Calculated properties

Ta3Pd2PtIn3 [P-62m, hexagonal] | HSE06 | average DOS within approximately ±0.2 eV of the Fermi level 0.323 states/eV per atom
Y2CoNi4Si3 [P-4m2, tetragonal], -2% [100] uniaxial strain | SOGGA | average DOS within approximately ±0.2 eV of the Fermi level 0.827 states/eV per atom | near-E_F spin polarization -21.17 % | largest local spin magnetic moment μ_spin 1.441 Bohr magnetons | ΔE vs. the undeformed cell 2.711 meV atom⁻¹ | uniaxial stress σ (positive in tension) -2.563 GPa
WRu3CoSi5 [P4mm, tetragonal] | HSE12s | average DOS within approximately ±0.2 eV of the Fermi level 0.378 states/eV per atom
RhNi7 [Fm-3m] | WC | average DOS within approximately ±0.2 eV of the Fermi level 1.670 states/eV per atom | near-E_F spin polarization -60.75 % | largest local spin magnetic moment μ_spin 0.798 Bohr magnetons
Co2Pt3Ni2 [I4mm], +2.4% uniaxial strain along [110] | PBEsol | average DOS within approximately ±0.2 eV of the Fermi level 1.174 states/eV per atom | near-E_F spin polarization -59.49 % | largest local spin magnetic moment μ_spin 1.945 Bohr magnetons | ΔE vs. the undeformed cell 4.922 meV atom⁻¹ | uniaxial stress σ (positive in tension) 5.290 GPa
β-molybdenum digermanide [I4/mmm, tetragonal], under biaxial strain of +2.4% in the (100) plane | SG4 | average DOS within approximately ±0.2 eV of the Fermi level 0.297 states/eV per atom | average v_F 4.110 10⁵ m/s | ΔE vs. the undeformed cell 18.43 meV atom⁻¹ | avg. in-plane stress (+ = tension) 8.012 GPa
RuZn7 [Fm-3m], -2% uniaxial strain along [001] | PBEsol | average DOS within approximately ±0.2 eV of the Fermi level 0.476 states/eV per atom | uniaxial stress σ (positive in tension) -1.849 GPa
Ca3LaSe4 [Cmmm, orthorhombic], -1.5% [010] uniaxial strain | vdW-DF-cx | average DOS within approximately ±0.2 eV of the Fermi level 0.279 states/eV per atom
rock-salt TiC [Fm-3m] | PBEsol | average DOS within approximately ±0.2 eV of the Fermi level 0.149 states/eV per atom | average v_F 5.619 10⁵ m/s
Zr2FeAs2 [P63/mmc, hexagonal] | v2-sregTM | average DOS within approximately ±0.2 eV of the Fermi level 0.485 states/eV per atom
SrPd2Sn2 [P4/nmm, tetragonal] | r²SCAN | average DOS within approximately ±0.2 eV of the Fermi level 0.464 states/eV per atom
BaRhF6 (barium hexafluoridorhodate(IV)) [R-3m, rhombohedral] | r²SCAN | average DOS within approximately ±0.2 eV of the Fermi level 0.677 states/eV per atom | near-E_F spin polarization -99.97 % | largest local spin magnetic moment μ_spin 0.681 Bohr magnetons
WRu4NiAl2 [R-3m, rhombohedral], under biaxial strain of +2.4% in the (10-10) plane, other dimensions fixed | HSE06 | average DOS within approximately ±0.2 eV of the Fermi level 0.462 states/eV per atom | ΔE vs. the undeformed cell 27.99 meV atom⁻¹ | avg. in-plane stress (+ = tension) 13.17 GPa
SrPd3B [Imma, orthorhombic], at the lattice parameters of SrNi3B | PBEsol | average DOS within approximately ±0.2 eV of the Fermi level 0.278 states/eV per atom
Ni3Rh3Al2 [Pmmm, orthorhombic] | LDA | average DOS within approximately ±0.2 eV of the Fermi level 1.051 states/eV per atom | near-E_F spin polarization -1.72 % | largest local spin magnetic moment μ_spin 0.110 Bohr magnetons
Ba2CuO3 [Immm, orthorhombic], under biaxial strain of +3.6% in the (001) plane, other dimensions fixed | SCAN | average DOS within approximately ±0.2 eV of the Fermi level 0.119 states/eV per atom | ΔE vs. the undeformed cell 23.73 meV atom⁻¹ | avg. in-plane stress (+ = tension) 6.003 GPa
Pd7Sn [Fm-3m] | HSE06 | average DOS within approximately ±0.2 eV of the Fermi level 0.597 states/eV per atom
FeCoPdNi [P2/m, monoclinic], under biaxial strain of +0.5% in the (001) plane | AM05 | average DOS within approximately ±0.2 eV of the Fermi level 0.962 states/eV per atom | average v_F 3.098 10⁵ m/s | near-E_F spin polarization -69.18 % | largest local spin magnetic moment μ_spin 2.821 Bohr magnetons
Sc2FeZn4Ge2 [I4/mmm, tetragonal], at the lattice parameters of Sc2FeAl4Ge2 | HISS | average DOS within approximately ±0.2 eV of the Fermi level 0.328 states/eV per atom | near-E_F spin polarization -21.69 % | largest local spin magnetic moment μ_spin 2.809 Bohr magnetons
CrMnF6 [R-3] | PBEsol | average DOS within approximately ±0.2 eV of the Fermi level 0.591 states/eV per atom | near-E_F spin polarization 57.17 % | largest local spin magnetic moment μ_spin 3.293 Bohr magnetons
CoNiV2Sb4 [P-3m1] | r²SCAN | average DOS within approximately ±0.2 eV of the Fermi level 0.733 states/eV per atom
Mg3La3IrPd2 [P-62m, hexagonal] | WC | average DOS within approximately ±0.2 eV of the Fermi level 0.697 states/eV per atom
CdCrRh2 [P4/mmm, tetragonal] | r²SCAN+SOC (remark: doubtful: a missing or small moment may come from starting with too little spin, or none) | average DOS within approximately ±0.2 eV of the Fermi level 0.831 states/eV per atom
HfZr2CoNi2Al3 [Amm2, orthorhombic], under biaxial strain of +2% in the (001) plane | optB88-vdW | average DOS within approximately ±0.2 eV of the Fermi level 0.729 states/eV per atom